First-principles data

- Ca2GeO4 (010) grown on CuGaS2 (101): r2SCAN+rVV10 interface separation energy 1.37 J m-2, shortest distance across the interface 1.85 angstrom, interface dipole -2.45 eV